DFT results

low-density amorphous InGaZnO4 (5.53 g/cm³), Ga atom (bonded to 4 O; 3.96 Å from the defect) at an O vacancy holding one H (charge -1; as H on metal; the missing O was bonded to 3 In and 1 Zn; nearest metals In at 1.7 Å, Zn at 2.0 Å, In at 2.5 Å, In at 2.7 Å and In at 2.8 Å) by HSE06 on r²SCAN geometries (remark: such values missed their lab check; a learned potential made the glass; it may ionize in a larger cell; metals trap two of the electrons, and in HSE06 such forms are almost never as stable as charge +1; the sign means little, as η is near 1) -> ⁷¹Ga quadrupole coupling C_Q (eQV_zz/h) 19.2 MHz